First-principles data

| Compound | Space group | Case | Method | Remark | Result |
|---|---|---|---|---|---|
| MgPt2Al | P4/mmm | - | r2SCAN | - | volume 14.9 Å³ per atom |
| Sn₆Ge₅Si₅ | P3m1, no. 156 | (0001) plane strained biaxially by -1% | PBEsol | - | theoretical band gap 0.00 eV |
| Zr₃S₂SeTe₃ | R3, no. 146 | - | LDA | doubtful: it includes the strain energy of another functional's geometry | formation energy -1.22 eV per atom |
| MnAl₂PbO₆ | R3, no. 146 | - | r2SCAN | not the ground state | net magnetic moment 0.30 μB per atom |